Computed values

When Ta2NbSiC4 (space group P3m1) is calculated with DFT (PBEsol), the V/N is 13 Å3/atom.

When MgCdS2 (space group P3m1) is calculated with MACE-MPA-0+D3(BJ) (machine-learned potential), the V/N is 24 Å3/atom.

When As3N5 (space group C2/c) (at 20 GPa) is calculated with SCAN, the hole effective mass mh* harmonically averaged over directions is 0.939 m0.

We ran AM05 on Fe3CoPtNi (space group P4mm, no. 99) and found that its V/N is 12 Å3/atom.

We ran GLLB-SC on CdAl2Se4 (cadmium aluminum selenide) (space group I-4, no. 82) (same cell size and shape as CdAl2S4) and found that its hole effective mass mh* harmonically averaged over directions is 0.406 m0.

When Ag4Cd2SiGeSe4Te4 (space group C2) is calculated with mBEEF (remark: doubtful: it includes the strain energy of another functional's geometry), the enthalpy of formation is -0.3 eV atom⁻¹.

When NiVO4 (space group C2/m) (+1.5% uniaxial strain along [010]) is calculated with r2SCAN meta-GGA, the first-shell V bond distance (max.) is 1.699 angstrom and the average transverse strain is -0.544 %.

We ran PET-MAD-S 1.6+D3(BJ) (machine-learned potential) on Au2AlGaSe4 (space group I222, no. 23) and found that its enthalpy of formation is -0.6 eV atom⁻¹.

When Nb3Mo2Co (space group Cmmm, no. 65) is calculated with DFT (PBEsol), the V/N is 16 Å3/atom.

When CaSn2Bi2 (space group R-3m, no. 166) is calculated with PET-OMAD-S (machine-learned potential) (remark: without LO-TO splitting), the highest optical phonon frequency at Γ is 142 1/cm.

When C7H5NTe5 (space group P-1, no. 2) is calculated with HSE06+D3(BJ) (remark: doubtful: it includes the strain energy of another functional's geometry), the enthalpy of formation is 0.4 eV atom⁻¹.

When Hg3Zn2STe4 (space group R3m, no. 160) is calculated with HSE06 hybrid DFT (remark: doubtful: the gap is so narrow that the bands may be inverted), the electron band mass is 0.04 m0.

We ran HSE06 hybrid DFT on Ba3NiO4 (space group R-3c, no. 167) and found that its computed band-gap energy is 3.4 eV.

When Mg2Al2CdS6 (space group C2/m) is calculated with DFT (PBEsol), the V/N is 18 Å3/atom.

When Rb2Sc2Bi2Se (space group I4/mmm, no. 139) is calculated with PET-OMat-S (machine-learned potential), the G_VRH is 14.41 GPa, the Young's modulus E in the Hill approximation is 35.75 GPa, the elastic stiffness c11 is 81.49 GPa, the elastic stiffness c12 is 16.71 GPa, the elastic stiffness c13 is 4.89 GPa and the elastic stiffness c33 is 25.89 GPa.

We ran PBEsol+DMFT on PdFe2B (space group Cmcm, no. 63) and found that its computed band-gap energy is 0.0 eV.

We ran r2SCAN meta-GGA on Mo2NiPt (space group Pmm2, no. 25) (at 2 GPa) and found that its electronic DOS in a window of about ±0.2 eV centered on the Fermi energy is 0.761 states/eV per atom and its average Fermi velocity is 3.489 10⁵ m/s.

When HI (hydrogen iodide) (space group Fm-3m, no. 225) (at 1.5 GPa) is calculated with DFT-LDA, the spectral reflectance at 589 nm is 68.81 %, the n at 589 nm is 4.715, the k at 589 nm is 5.273, the n at 193 nm is 1.964 and the k at 193 nm is 1.135.

We ran r2SCAN meta-GGA on TaS (tantalum monosulfide) (space group I41md, no. 109) and found that its Debye characteristic temperature from elastic data is 397.0 K.

We ran DFT-LDA on Sc2Cu9Ga (space group P4/mmm) and found that its electronic DOS in a window of about ±0.4 eV centered on the Fermi energy is 0.549 states/eV per atom.

We ran HSE06 hybrid DFT on ZrAu2Al (space group Fm-3m) and found that its electronic DOS in a window of about ±0.2 eV centered on the Fermi energy is 0.258 states/eV per atom.

When MnAl2Sn (space group P63/mmc, no. 194) is calculated with MACE-MPA-0 (machine-learned potential), the enthalpy of formation is 0.0 eV atom⁻¹.

We ran DFT (PBEsol) on HfZrTiSiS8 (space group I-4, no. 82) and found that its ρ_calc is 4.442 g/cm³, its mean NN distance is 2.298 angstrom, its a-axis lattice constant is 5.937 angstrom, its c is 12.77 angstrom and its average S-site bond length (first coordination sphere) is 2.409 angstrom.

When BaCuZn3 (space group Pm-3m, no. 221) is calculated with MACE-MPA-0 (machine-learned potential), the enthalpy of formation is -0.1 eV atom⁻¹.

When C7H10O5 (space group P1) is calculated with r2SCAN+D3(BJ) (remark: without LO-TO splitting), the highest optical phonon frequency at Γ is 3259 1/cm.

We ran r2SCAN+rVV10 on C19Cr2Fe3O19Sb2 (space group P-1, no. 2) (uniaxial ε_[010] = -3%, ε⊥ = 0) (remark: doubtful) and found that its hole effective mass mh* harmonically averaged over directions is 3.922 m0.

We ran HSE06+D3(BJ) on S (elemental sulfur) (space group I4/mmm, no. 139) and found that its electronic DOS in a window of about ±0.2 eV centered on the Fermi energy is 0.189 states/eV per atom and its average Fermi velocity is 14.83 10⁵ m/s.

When ZnAl2S2TeSe (space group P1, no. 1) (same cell size and shape as ZnGa2S2TeSe) is calculated with PBEsol+U, the hole effective mass mh* harmonically averaged over directions is 0.878 m0.

We ran r2SCAN-L on SrPbCuO2F2 (space group Cmcm, no. 63) and found that its electronic DOS in a window of about ±0.4 eV centered on the Fermi energy is 0.190 states/eV per atom.

We ran LAK on FeAlSn (space group I4mm, no. 107) (under biaxial strain of +2.25% in the (001) plane) and found that its net spin moment is 0.7 μB/atom.

When Cd5SnS5Se (space group Cm, no. 8) is calculated with PET-OMat-S+D3(BJ) (machine-learned potential), the compression modulus is 42 GPa.

When NaAlS2 (space group R-3m, no. 166) is calculated with DFT (PBEsol), the enthalpy of formation is -1.0 eV atom⁻¹.